Computed values

Crystal & Space group & Functional & Result \\
\hline
Mg4In2N & I41/amd & HSE & theoretical band gap 0.00 eV \\
Sc$_4$MgAg$_3$ & Pmmm, orthorhombic & r²SCAN & G 34 GPa; tensile modulus 88 GPa \\